Computed values

Task: estimate the PET-OMAD-S+D3(BJ) (machine-learned potential) result for CdSbBr (space group P21/m, No. 11) (keeping the CdSbI lattice).
Answer: lowest optical phonon at the zone centre (negative if imaginary) 24.47 cm⁻¹

Task: estimate the PET-OMAD-S (machine-learned potential) result for La4Sc2O9 (space group P3m1, No. 156) (remark: doubtful: it relaxed to a cell whose proportions differ from the given one's by over 8%).
Answer: lowest optical phonon at the zone centre (negative if imaginary) 38.43 cm⁻¹

Task: estimate the PET-OMat-S (machine-learned potential) result for Y8Si5C (space group I-4).
Answer: lowest optical phonon at the zone centre (negative if imaginary) -38.45 cm⁻¹

Task: estimate the GGA-PBEsol result for Cu2InGaS4 (space group I-4).
Answer: lowest optical phonon at the zone centre (negative if imaginary) 66.74 cm⁻¹, mean electronic relative permittivity 6.595, long-wavelength refractive index (mean over directions) 2.568 and birefringence (extraordinary less ordinary index) -0.040

Task: estimate the PET-OMAD-S (machine-learned potential) result for Ga6AlP3Sb4 (space group R3m).
Answer: lowest optical phonon at the zone centre (negative if imaginary) 27.90 cm⁻¹, mean lattice thermal conductivity at 300 K 11.81 W/(m K), lattice thermal conductivity across the c axis at 300 K 13.19 W/(m K), lattice thermal conductivity along the c axis at 300 K 9.032 W/(m K) and mean lattice thermal conductivity at 300 K with a single isotope of each element 12.01 W/(m K)

Q: What does r²SCAN give for Co2C (space group Pnnm, No. 58) (ε_biax = -2.25% in the (001) plane, all other strains zero)?
A: The lowest optical phonon at the zone centre (negative if imaginary) is 165.4 cm⁻¹.

Task: estimate the r²SCAN+D3(BJ) result for NaH2N (space group P-421m, No. 113) (ε_biax = -1.5% in the (001) plane, all other strains zero).
Answer: lowest optical phonon at the zone centre (negative if imaginary) 151.2 cm⁻¹

Q: What does GGA-PBEsol give for Mg3Pt2Ag (space group P4/mmm)?
A: The lowest optical phonon at the zone centre (negative if imaginary) is 69.06 cm⁻¹, the resistivity from phonons at 300 K (in the basal plane) is 4.667 μΩ cm, the resistivity from phonons at 300 K (along c) is 3.459 μΩ cm, the electron-phonon coupling constant λ is 0.167 and the electrons' mean free path at 300 K is 32.59 nm.